First-principles data

Crystal; System; Theory; Remark; Quadrupole coupling C_Q of ¹⁷O [MHz]
amorphous Ga-Zn oxide (Ga:Zn = 1:1); "O atom (bonded to 2 Ga and 1 Zn; to 1 Ga and 2 Zn without the defect; 2.34 Å from the defect) at an O vacancy (charge +2; the missing O was bonded to 2 Ga and 1 Zn; nearest metals Ga at 1.9 Å, Zn at 2.0 Å, Ga at 2.7 Å, Ga at 3.3 Å and Zn at 3.4 Å)"; LAK on r²SCAN geometries; "such values missed their lab check; a learned potential made the glass"; 4.52